Computed values

Calculations on the gas-phase protolysis Pt(CH3)2(cod) + N2H4 → Pt(NH2NH)(CH3)(cod) + CH4 (cod: 1,5-cyclooctadiene) with transition-state theory with Eckart tunneling on PBE0-D3(BJ)//ωB97X-D3(BJ) (remark: the same calculation in ωB97M-V missed its lab check on rates) yield a decadic logarithm of the reaction rate constant in cm³ per molecule per second at 100 °C in the high-pressure limit of -33.6, a decadic logarithm of the reaction rate constant in cm³ per molecule per second at 200 °C in the high-pressure limit of -29.8, a decadic logarithm of the reaction rate constant in cm³ per molecule per second at 300 °C in the high-pressure limit of -27.3 and a decadic logarithm of the reaction rate constant in cm³ per molecule per second at 400 °C in the high-pressure limit of -25.4. With r2SCAN+rVV10, we obtain for the etch step (*Si)2(*SiH)SiF + HF(g) → (*Si)(*SiH)SiF2 + *SiH (HF breaking the Si-Si back bond; biaxially strained by +2%) on Si(100)-(2×1), with one H on each dimer atom (1.23 nm² cell) a Si–F distance of the newly created bond at the product geometry of 1.60 angstrom and a Si–H distance of the newly created bond at the product geometry of 1.49 angstrom. With HSE06 + Boltzmann transport with a constant mean free path, we obtain for Bi$_{7}$Cu$_{4}$S$_{12}$ (C2/m) (relaxed using the r2SCAN functional, b the shortest axis and a the longest) (remark: the same calculation in r2SCAN missed its lab check; a component's sign depends on the scattering that is assumed; so anisotropic that a polycrystal's value can lie far from the mean) a directional mean of the ordinary Hall coefficient for ω$_{cτ}$ ≪ 1 at 295 K (R$_{H}$ < 0 for electrons) of -95.1 ×10⁻¹⁰ m³/C. Calculations on an F atom (bonded to Ti, and to Al of the surface; one of 2 alike) of intact adsorbed TiF4 on pristine RuAl(110) (adsorbed at an areal density of 1.00/nm²) with RPBE ΔSCF on r2SCAN+rVV10 geometries (remark: not checked against measurements) yield a F 1s binding energy plus the adsorbate-free surface's work function minus the 1s binding energy of F bonded to Ti in gaseous TiF$_{4}$ of -3.51 eV. Calculations on a single In adatom on suspended graphene with a tetravacancy made by removing one C atom and its three neighbours, each of its 6 edge atoms terminated by one H with RPBE on r2SCAN+rVV10 geometries (remark: the same calculation in r2SCAN+rVV10 missed its lab check) yield an E$_{b}$ at the lowest-energy site, relative to the free atom (positive = bound) of 1.10 eV, a transition-state energy for penetration relative to the free atom of 1.15 eV, a most favorable site energy, adatom on the perfect sheet as reference of -0.73 eV and an E$_{TS}$ for penetration vs. adatom on the pristine sheet of 1.52 eV. Calculations on an interstitial hydrogen atom in Si$_{2}$N$_{2}$O (disilicon dinitride oxide) (Cmc2$_{1}$) (ground-state structure at each charge state q) with hybrid DFT (HSE06) (remark: not checked against measurements) yield a relaxation volume in charge state -1 with the Fermi level at the valence band maximum of 4.9 Å³, a trace of the relaxation volume tensor for q = -1, E$_{F}$ at the CBM of -4.4 Å³, a dE_f/dε_∥ ((001) biaxial strain, tension positive, charge state -1, E$_{F}$ = E$_{VBM}$) of -99 meV/% and a strain sensitivity of the charged-state formation energy at the VBM, q = -1, uniaxial tensile stress along [100], signed per unit tensile strain of -80 meV/%. With r2SCAN+rVV10, we obtain for one H2 molecule in organosilicate glass (SiCOH) with one methyl group to each Si (modelled as Si22C22O33H66) (at one cell's lowest site, centred 2.7 Å from the nearest atom of the undisturbed glass, closest contact H to H 2.46 Å) (remark: not checked against measurements; the glass is a bond-switching model) a gas insertion energy E$_{ins}$ (w.r.t. the free gas, negative for binding) of -0.11 eV and a ΔZPE of dissolution of 0.05 eV. Calculations on the gas-phase dissociative ionization e⁻ + Mo(CO)2(CNMe) → Mo(CO)(CNMe) + CO⁺ + 2 e⁻ (CNMe: methyl isocyanide) with r2SCAN-D4//ωB97X-D3(BJ) (remark: not checked against measurements; a ground state's spin is unsure) yield a thermodynamic threshold energy at 0 K of 16.56 eV. With DFT (r2SCAN), we obtain for an O atom (bonded to 1 In and 3 Zn; 2.75 Å from the defect) at an O vacancy holding one H (charge +1; as H on metal; the missing O was bonded to 2 In and 2 Zn; nearest metals Zn at 1.9 Å, In at 2.1 Å, In at 2.3 Å, Zn at 2.9 Å and Zn at 3.5 Å) in amorphous In-Zn oxide (In:Zn = 1:2) (remark: not checked against measurements; a learned potential made the glass; without the cell's charged background, about 0.2 eV higher per unit of positive charge; with the core hole its sign may differ) an initial-state contribution to the O 1s binding energy shift from the average over O atoms in the defect-free film of 0.26 eV and an initial-state O 1s core-level shift (CLS) from the same atom's binding energy in the pristine structure of 0.18 eV. Calculations on a tetragonal P4mm PbTiO$_{3}$(001) slab between two Ir-terminated IrAl(001) contacts held at the same potential (17 cation-containing layers counted from one interface to the other in the polarization direction, TiO$_{2}$ facing the electrodes, IrAl of CsCl type strained into registry with the film, atomically abrupt, monodomain) with r2SCAN+rVV10 (remark: not checked against measurements; the electrode is strained by up to 8.3%) yield an out-of-plane polar off-centering of cations relative to anions in cation plane 13 of 0.29 angstrom, an out-of-plane polar off-centering of cations relative to anions in cation plane 14 of 0.37 angstrom, an out-of-plane polar off-centering of cations relative to anions in cation plane 15 of 0.28 angstrom, an out-of-plane polar off-centering of cations relative to anions in cation plane 16 of 0.32 angstrom and an out-of-plane polar off-centering of cations relative to anions in cation plane 17 of 0.31 angstrom. Calculations on the ligand transfer F* + NbCl5 → Cl* + NbFCl4, which hands Cl to a top Al atom (originally bonded to 3 O and 3 F) on fluorinated (0001)-oriented alpha-phase Al$_{2}$O$_{3}$, fluorine areal density 15.3×10¹⁴ cm⁻² (surface area of 1.37 nm² per cell) with r2SCAN+rVV10 (remark: a surface atom is also pulled from its site; the product has a lower form) yield a zero-point contribution to the reaction energy with reactants and products both at infinite separation of -0.03 eV. Calculations on gaseous MnBr(CO) (name: bromo(carbonyl)manganese) with binary-encounter-Bethe (BEB) theory on Hartree-Fock orbitals with an ωB97M-V threshold (remark: not checked against measurements; Hartree-Fock's electronic state may differ from DFT's) yield a total electron-impact ionization cross section at 8 eV of 0.0348 Å², a total electron-impact ionization cross section at 10 eV of 0.243 Å², a total electron-impact ionization cross section at 12 eV of 0.650 Å², a total electron-impact ionization cross section at 15 eV of 1.93 Å², a total electron-impact ionization cross section at 20 eV of 4.02 Å² and a total electron-impact ionization cross section at 30 eV of 6.93 Å². Calculations on an O atom (bonded to 2 Ga and 1 Zn; 3.46 Å from the defect) at an O vacancy (charge +2; the missing O was bonded to 2 Ga and 1 Zn; nearest metals Zn at 1.9 Å, Ga at 2.2 Å, Zn at 2.5 Å, Zn at 2.6 Å and Ga at 2.9 Å) in non-crystalline In–Ga–Zn oxide with [In]:[Ga]:[Zn] = 1:1:2 with HSE06 on r2SCAN geometries (remark: such values missed their lab check; a learned potential made the glass; includes a lasting rearrangement of the glass) yield a NQCC C_Q for ¹⁷O of 5.66 MHz. With HSE06+D3(BJ), we obtain for a Mo vacancy near the interface of h-BN on monolayer MoS2 (3.1 Å into monolayer MoS$_{2}$ from interface 2, site bonded to 6 S) (remark: one site in one model; the carrier is trapped on other atoms nearby) a total spin magnetization in charge state -3 of 1 μB, a R$_{min}$(S-S) across the vacancy (charge -3) of 2.02 angstrom and a largest atomic Hirshfeld spin population, on Mo, charge state -3 of 0.32 μB. With r2SCAN+rVV10, we obtain for a stack of MoS2, WS2 and WS2 (bottom to top) in AbA BaB CbC stacking (stacking notation starts at the bottom, capitals mark anions, common in-plane lattice imposed on the layers) (remark: not checked against measurements) a number of electrons transferred per unit area from layer 1 to layer 2 above it of -0.98 ×10¹² cm⁻² and a number of electrons transferred per unit area from layer 2 to layer 3 above it of -1.61 ×10¹² cm⁻². With DFT (r2SCAN), we obtain for the N_i-O_i defect pair in Rh (elemental rhodium) (Fm$\bar{3}$m) (108-atom host supercell) a d(N–O) in the lowest-energy structure found of 3.20 angstrom. Calculations on an N atom (in H9NSi3; bonded to 3 Si, and to Mg of the surface) of reacted trisilylamine (rearranged) on pristine MgO(100) (adsorbed at an areal density of 0.71/nm²) with HSE06 ΔSCF on r2SCAN+rVV10 geometries (remark: its lab check passed, but had no case like this; other products may be lower) yield a N 1s core-electron binding energy (CEBE) from the adsorbate-free substrate's vacuum level on a scale anchored to one measured line of 401.32 eV. With rev-vdW-DF2//r2SCAN+rVV10, we obtain for the removal of one surface atom as IrH(g) on initially clean Ir(111) after adsorption of 5.2 H atoms per nm² (surface area of 0.76 nm² per cell) (remark: not checked against measurements; an upper bound) a ΔE$_{removal}$ at the most favorable site found, with any ligands drawn from the surface of 8.58 eV. With ωB97M-V//r2SCAN+rVV10, we obtain for the reaction [C2H3O2]* + Mo(cht)(CO)3 → [C2H3O2]Mo(cht)(CO)2* + CO (Mo(cht)(CO)3 = tricarbonyl(cycloheptatriene)molybdenum) at a full inhibitor layer of acetic acid (bound by AcOH + NH2* → C2H3O2* + NH3; 4.3 per nm²) on a-Si$_{3}$N$_{4}$ slab terminated by NH$_{2}$ (4.3 nm⁻²) and NH (4.3 nm⁻²) (A = 1.16 nm² per cell) (remark: not checked against measurements; an unconfirmed saddle; its edge-sharing tetrahedra may be unusually reactive; one patch of a glass that a learned potential made; the slab has a lower form) an apparent barrier (transition state vs. separated reactants) of 0.84 eV and an energy barrier with respect to the adsorbed state of 1.80 eV. With rev-vdW-DF2, we obtain for surface-bound Mo(NH$_{2}$)(PF$_{3}$)$_{5}$ on (001)-oriented, Mo/N-terminated beta-phase Mo$_{2}$N a q$_{Bader}$(ads) of -0.83 e, a work function shift on adsorption at 1 adsorbate per 1.62 nm² of 0.49 eV and a highest adsorbate normal-mode frequency (harmonic approximation) of 3363 1/cm. Calculations on the gas-phase dissociative ionization e⁻ + SeCl(SMe) → Se(SMe) + Cl⁺ + 2 e⁻ with B2GP-PLYP-D3(BJ)//ωB97X-D3(BJ) (remark: not checked against measurements) yield a thermodynamic threshold energy at 0 K of 15.18 eV. Calculations on the aqueous cleavage of the Si-N bond of Si(OH)3-NHSi(CH3)3 (a cluster model of SiCN) by acid hydrolysis with H3O⁺ (3 further explicit waters, etchant at 1 mol/L, associative path) with ωB97M-V/SMD//B3LYP-D4 (remark: this method missed its lab check; the vibrations don't confirm a saddle) yield an E$_{el}$(TS1, Si-O formation) − E$_{el}$(separated reactants) of -56.3 kJ mol⁻¹. Calculations on amorphous Y$_{2}$Si$_{2}$O$_{7}$ with one added Al atom (midgap Fermi level) with DD-PBE0 on r2SCAN geometries (remark: not checked against measurements; a learned potential made the glass) yield a most stable charge state of 3 e. With PBE0-D3(BJ), we obtain for the gas-phase reaction Hf(NCO)4 → Hf(NCO)3 + NCO a Hf-N bond distance to the departing ligand in the reactant complex of 2.006 angstrom, a sum of Wiberg-Mayer bond orders to the leaving ligand of 0.88, a relaxed force constant (1/compliance constant) of the scissile bond of 334 N/m, a Bader charge of the leaving ligand in the reactant of -0.66 e and a D$_{e}$ to unrelaxed fragments of 554 kJ mol⁻¹.